Calculated properties

CoCu<sub>7</sub> in P-6m2, No. 187; PBEsol+SOC; average DOS within approximately ±0.2 eV of the Fermi level: 0.720 states/eV per atom; maximum spin magnetic moment on a single atom: 1.117 μB; largest orbital moment magnitude on any atom: 0.104 μB
NbMoSi2C4 in P3m1; LDA; average DOS within approximately ±0.2 eV of the Fermi level: 0.487 states/eV per atom
MoNiAg<sub>2</sub>Al<sub>6</sub> in Amm2, No. 38; LDA; average DOS within approximately ±0.2 eV of the Fermi level: 0.339 states/eV per atom
Al<sub>4</sub>Ni<sub>3</sub>Ag in P-4m2, No. 115; WC; average DOS within approximately ±0.2 eV of the Fermi level: 0.347 states/eV per atom